Calculated properties

According to HSE, a Si dangling bond (backed by two N and one O) with added Br near the interface of SiO2 on Si3N4 (0.7 Å into the amorphous Si3N4 from interface 2) (remark: one site in one model; its depth differs with its charge; the site was built around H, so may be tight; a lower structure may be missing; not checked against measurements) has a binding energy with respect to atomic Br (positive = exothermic binding) at E_F = E_V of amorphous Si₃N₄ of 1.12 eV.
At the r²SCAN level, a Si dangling bond (backed by two Ge and one O) with added Br near the interface of HfO2/SiO2 on Si0.75Ge0.25(001) strained to Si (0.4 Å into the Si0.75Ge0.25 from interface 4, the lower (001) face of Si0.75Ge0.25 against SiO2) (remark: one site in one model; the site was built around H, so may be tight; a lower structure may be missing; not checked against measurements) shows a dissociation energy for release of a free Br atom, defect charge q = 0 in both initial and final states of 3.86 eV, a Br BE w.r.t. isolated atom (Fermi level at Si₀.₇₅Ge₀.₂₅ VB maximum, positive = bound) of 3.86 eV, a BE w.r.t. free Br atom (positive = bound, midgap E_F in Si₀.₇₅Ge₀.₂₅) of 3.86 eV and an E_bind(Br) (isolated-atom reference, exothermic positive, E_F = E_CBM of Si₀.₇₅Ge₀.₂₅) of 3.77 eV.